Simulation summary

crystal & system & functional & remark & result \\
\hline
O atom in an interstitial site of the asymmetric 86° (8 $\bar{9}$ 1 5)/(4 $\bar{3}$ $\bar{1}$ $\bar{1}$5) GB in hcp Ru & site ranked 58 of 143 from the most stable by a learned potential, 0.97 solute atoms per nm² & LAK + Landauer transport & the same calculation in r2SCAN missed its lab check on pure metals' clean boundaries & specific resistance added to the clean boundary's 0.052 fΩ m²; specific resistance 0.874 fΩ m²; mean electron reflection probability (incident from the (8 -9 1 5) grain) 56.1 %; mean electron reflection probability (incident from the (4 -3 -1 -15) grain) 61.8 %; Landauer conductance per area 0.6747 ×10¹⁵ S/m² \\
N at the Σ9 (221)[1-10] symmetric tilt grain boundary in fcc Ir & interstitial, 1.13 solute atoms per nm² & r²SCAN + Landauer transport & this method missed its lab check on pure metals' clean boundaries; may not be converged & specific resistance added to the clean boundary's 0.034 fΩ m²; specific resistance 0.668 fΩ m²; mean electron reflection probability 56.7 %; Landauer conductance per area 0.8485 ×10¹⁵ S/m² \\
Σ11 (113)[1$\bar{1}$0] symmetric tilt grain boundary of CaF2-structured CoSi$_2$ with substitutional Ag on Si sites & 1.07 solute atoms per nm² & r²SCAN + Landauer transport & this method missed its lab check on pure metals' clean boundaries; may not be converged & specific resistance added to the clean boundary's 0.12 fΩ m²; specific resistance 2.11 fΩ m²; mean electron reflection probability 62.8 %; Landauer conductance per area 0.2982 ×10¹⁵ S/m² \\
Mn at the Σ7 (111) twist grain boundary in fcc Cu & substituting for Cu, 2.58 solute atoms per nm² & PBEsol + Landauer transport & the same calculation in r2SCAN missed its lab check on pure metals' clean boundaries; the solute changed the boundary's structure; the functionals differ widely on the added resistance; what a magnetic solute adds depends strongly on the functional; may not be converged & specific resistance added to the clean boundary's 0.099 fΩ m²; specific resistance 0.205 fΩ m²; mean electron reflection probability 18.6 %; Landauer conductance per area 0.9072 ×10¹⁵ S/m² \\
P at the Σ5 (310)[001] symmetric tilt grain boundary in fcc Rh & interstitial, 4.38 solute atoms per nm² & LAK + Landauer transport & the same calculation in r2SCAN missed its lab check on pure metals' clean boundaries; the solute changed the boundary's structure; may not be converged & specific resistance added to the clean boundary's 0.032 fΩ m²; specific resistance 0.534 fΩ m²; mean electron reflection probability 56.0 %; Landauer conductance per area 1.047 ×10¹⁵ S/m² \\
Mo substituting for Si at the asymmetric 60° grain boundary (-9 3 4)/(-5 -1 20) in C11b MoSi2 & lowest arrangement found, 6.63 antisite atoms per nm² & r²SCAN + Landauer transport & this method missed its lab check on pure metals' clean boundaries; includes any change in the boundary's own structure; a lower structure may exist; sensitive to the cell, as the crystal has few channels & specific resistance added to the clean boundary's 16.1 fΩ m² \\
substitutional Ti on Ru sites at the Σ3 (112)[1$\bar{1}$0] STGB in CsCl-structured RuAl & 4.59 solute atoms per nm² & LAK + Landauer transport & the same calculation in r2SCAN missed its lab check on pure metals' clean boundaries; the solute changed the boundary's structure; may not be converged & specific resistance added to the clean boundary's 1.04 fΩ m²; specific resistance 1.74 fΩ m²; mean electron reflection probability 70.3 %; Landauer conductance per area 0.4049 ×10¹⁵ S/m² \\
bcc Mo Σ3(110) twist GB with N solute & interstitial, 2.37 solute atoms per nm² & PBEsol + Landauer transport & the same calculation in r2SCAN missed its lab check on pure metals' clean boundaries; may not be converged & specific resistance added to the clean boundary's 0.133 fΩ m²; specific resistance 0.874 fΩ m²; mean electron reflection probability 51.1 %; Landauer conductance per area 0.5851 ×10¹⁵ S/m² \\